Q: What does rVV10 give for In_Ge in GeSb₄Se₄ (P3̄m1) (1 in 4)?
A: The ΔE_sub is -0.4 eV.

Task: estimate the rVV10 result for a sheet of Hf₃Pt₂Se₁₀ (C2/m) (2 layers).
Answer: directional harmonic mean hole mass ⟨1/mh*⟩⁻¹ 0.415 m_e

Q: What does r2SCAN+rVV10 give for Hf_Ta in Mn₂Ta₂O₇ (C2/m) (1 in 6) (remark: not the ground state)?
A: The ΔE_sub is -0.6 eV.

Task: estimate the r2SCAN+rVV10 result for ScSbSe (P4/nmm).
Answer: density of states within about 0.2 eV of the Fermi energy 0.410 states/eV per atom

Q: What does PET-OMat-S (machine-learned potential) give for BaCaMg₄Au₆ (I4/mmm)?
A: The shear modulus (VRH average) is 10.07 GPa, the Hill Young's modulus EH is 28.58 GPa, the Γ-point frequency of the computational cell's topmost phonon branch is 227.3 cm^-1, the ΔH_mix relative to CaMg₂Au₃ (P4/mmm) and BaMg₂Au₃ (P4/mmm) is 23.20 meV atom⁻¹ and the isotropic Poisson ratio (VRH) is 0.419.

Task: estimate the DFT (r2SCAN) result for KAgReBr₆ (P312).
Answer: volume per atom 34 A^3/atom

Task: estimate the optB88-vdW result for Sb_Ni in NiSe (nickel monoselenide) (R3̄m) (1 in 14).
Answer: density of states within about 0.4 eV of the Fermi energy 0.768 states/eV per atom

Q: What does DFT (r2SCAN) give for the (100) surface of FeIr2 (C2/m) (18.6 Å film) (remark: not the ground state)?
A: The density of states within about 0.2 eV of the Fermi energy is 0.922 states/eV per atom, the spin polarisation near the Fermi level is 4.54 % and the largest on-site spin moment is 3.198 μ_B.

Q: What does DFT (PBEsol) give for a (101̄1)-oriented surface of ZrMn₆Ge₆ (P6/mmm) (7.7 Å film)?
A: The density of states within about 0.2 eV of the Fermi energy is 0.629 states/eV per atom, the spin polarisation near the Fermi level is -6.12 % and the largest on-site spin moment is 2.770 μ_B.

Q: What does hybrid DFT (HSE06) give for PtBi₂ (platinum dibismuthide) (P3̄m1)?
A: The density of states within about 0.4 eV of the Fermi energy is 0.477 states/eV per atom.

Q: What does hybrid DFT (HSE06) give for the (001) surface of Ca3RhCu (Pmmn) (19.4 Å film)?
A: The theoretical VBM–CBM gap is 0.0 eV.

Task: estimate the r2SCAN+SOC result for Y₃Cu (P4/mmm).
Answer: density of states within about 0.2 eV of the Fermi energy 1.406 states/eV per atom and average vF 2.385 10⁵ m/s

Q: What does optB88-vdW give for Zn2CdO3 (Cmc21)?
A: The theoretical VBM–CBM gap is 0.3 eV.

Q: What does MACE-MPA-0 (machine-learned potential) give for La3YSc2O6 (C2/m)?
A: The ΔHf is -3.0 eV/atom.

Q: What does rVV10 give for a sheet of In6Ga2TeSe7 (Cm) (1 layer)?
A: The ΔHf is -0.4 eV/atom.

Task: estimate the DFT (r2SCAN) result for a sheet of ordered Hf₀.₇₅Ti₀.₂₅Te₂ (R3̄m) (3 layers).
Answer: work function 4.9 eV

Q: What does DFT (r2SCAN) give for Ca_In in InSiTe₃ (P3̄1m) (1 in 6) (remark: doubtful: it includes the strain energy of another functional's geometry)?
A: The ΔE_sub is -1.9 eV.

Q: What does DFT (PBEsol) give for AuBS₂ (P2₁)?
A: The volume per atom is 17 A^3/atom.

Q: What does PBE0@PBE give for a (010)-oriented surface of ordered Ga₀.₇₅Al₀.₂₅N (Cm) (4.7 Å film)?
A: The electron affinity (EA) is 3.3 eV.

Task: estimate the hybrid DFT (HSE06) result for a (010)-oriented surface of InGaPAs (Pmm2) (10.2 Å film).
Answer: electron affinity (EA) 3.9 eV

Task: estimate the N12 result for ZrNi₂Si₂ (I4/mmm).
Answer: density of states within about 0.4 eV of the Fermi energy 0.578 states/eV per atom

Q: What does DFT (PBEsol) give for SbAgSe₂ (R3̄m)?
A: The density of states within about 0.4 eV of the Fermi energy is 0.181 states/eV per atom.

Q: What does DFT (r2SCAN) give for Va_Se× (next to 2 Ti and 1 V) in a sheet of TiV₂Se₆ (27-atom cell)?
A: The thickness d from the bottommost to the topmost atom is 3.272 angstrom, the mean radial displacement of the defect's first coordination shell (positive outward) is 0.297 angstrom and the maximum host-atom displacement Δr_max is 0.337 angstrom.

Q: What does DFT (PBEsol) give for In_Sc× (site 1 of 3) in Sc₂InN₃ (P2/m) (24-atom cell, from the pure elements)?
A: The defect formation enthalpy ΔHf is 4.4 eV.

Task: estimate the DFT (r2SCAN) result for F_N (next to 2 Hf, 3 Nb and 1 Zr) in HfZrNb₂N₄ (C2/m) (12.5% F).
Answer: density of states within about 0.4 eV of the Fermi energy 0.307 states/eV per atom

Task: estimate the r2SCAN+rVV10 result for Va_Mo× in SrMoF₆ (Fm3̄m) (32-atom cell) (remark: doubtful: the run may have ended in a false, metastable or unconverged electronic or spin state).
Answer: spin polarisation near the Fermi level 99.98 %, cell spin magnetic moment 2 μ_B and largest on-site spin moment 0.844 μ_B

Q: What does rVV10 give for Va_Sn× (next to 3 S and 3 Se) in TiSnSSe₃ (P3m1) (36-atom cell, from the pure elements)?
A: The defect formation enthalpy ΔHf is 1.7 eV.

Task: estimate the HSE06+D3(BJ) result for Y_Ti in TiS₃ (titanium trisulphide) (P2₁/m) (1 in 8).
Answer: ΔE_sub 0.0 eV

In experiments on CdO (Fm-3m), the mean surface energy is 0.5 J/m² (rough surface enthalpy from heat of dissolution of powder, heat of solution calorimetry).
Task: estimate the SevenNet-l3i5 (machine-learned potential) result for a (112̄0)-oriented surface of wurtzite cadmium monoxide (9.1 Å film).
Answer: surface energy 0.7 J/m2

Task: estimate the DFT (r2SCAN) result for K₃H₂F (Immm).
Answer: shear modulus (VRH average) 13.26 GPa, Hill Young's modulus EH 32.47 GPa, isotropic Poisson ratio (VRH) 0.224, isotropic aggregate VP 4.524 km/s, vt (polycrystal) 2.697 km/s and θD from elastic constants 322.2 K

Q: What does MACE-MPA-0 (machine-learned potential) give for IrRuRh4Ni2Al8 (Imm2)?
A: The shear modulus (VRH average) is 95.39 GPa, the Hill Young's modulus EH is 246.9 GPa, the Γ-point frequency of the computational cell's topmost phonon branch is 388.9 cm^-1, the ΔH_mix relative to RuRh₂NiAl₄ (Amm2) and IrRh₂NiAl₄ (Amm2) is -2.327 meV atom⁻¹, the isotropic Poisson ratio (VRH) is 0.294 and the isotropic aggregate VP is 6.342 km/s.

Task: estimate the DFT (r2SCAN) result for Ca₃Ag₂ (P4/mbm).
Answer: density of states within about 0.2 eV of the Fermi energy 0.735 states/eV per atom